Simulation summary

In₃Ir₂ (P3̄m1), (0001) slab, 16.5 Å slab
functional: r2SCAN
surface formation energy: 1.10 J/m2

Ga₅ZnLa₆ (Immm), (001) slab, 7.9 Å slab
functional: HSEsol
remark: doubtful: it includes the strain energy of another functional's geometry
surface formation energy: 1.06 J/m2

Ag₈As (I4/mmm), (100) slab, 8.7 Å slab
functional: MACE-MPA-0 (machine-learned potential)
surface formation energy: 0.80 J/m2

Mg₅Sb (Cmmm), (100) slab, 11.1 Å slab
functional: HSE06
remark: doubtful: it includes the strain energy of another functional's geometry
surface formation energy: 0.61 J/m2

AlZnMg₃ (C2/m), (110) slab, 4.2 Å slab
functional: r2SCAN
surface formation energy: 0.75 J/m2

KFeAs (P4/nmm), (100) surface, 9.6 Å film
functional: SCAN+rVV10
remark: doubtful: it includes the strain energy of another functional's geometry
surface formation energy: 0.37 J/m2

TaW4Mo (P21/m), (001) surface, 15.5 Å film
functional: MS-PBEl
remark: doubtful: it includes the strain energy of another functional's geometry
surface formation energy: 3.39 J/m2

BiSc₂O₂ (I4/mmm), (101) slab, 7.0 Å slab
functional: LDA
remark: doubtful: it includes the strain energy of another functional's geometry
surface formation energy: 1.07 J/m2

Ag₂RhZr (I4/mmm), (100) slab, 5.7 Å slab
functional: PBEsol
surface formation energy: 2.04 J/m2

InNi₂Y (R3̄m), (112̄0) slab, 6.6 Å slab
functional: MACE-MPA-0 (machine-learned potential)
surface formation energy: 1.20 J/m2

MoVSi (P6̄2m), (101̄0) slab, 11.5 Å slab
functional: PBEsol
surface formation energy: 2.80 J/m2

Ni2AuCuSn4 (P-3m1), (10-10) surface, 3.5 Å film
functional: r2SCAN
surface formation energy: 0.90 J/m2

CaBi (P63/mmc), (10-10) surface, 12.6 Å film
functional: HSE06
remark: doubtful: it includes the strain energy of another functional's geometry
surface formation energy: 0.47 J/m2

AuZr₈ (I4/mmm), (110) slab, 13.5 Å slab
functional: EAM (force field)
surface formation energy: 1.43 J/m2

SnPb₂S₂Te (P3̄m1), (101̄0) slab, 7.4 Å slab
functional: SCAN+rVV10
remark: doubtful: it includes the strain energy of another functional's geometry
surface formation energy: 0.31 J/m2

OsTaSb (F4̄3m), (110) slab, 6.5 Å slab
functional: r2SCAN+SOC
remark: doubtful: it includes the strain energy of another functional's geometry
surface formation energy: 2.15 J/m2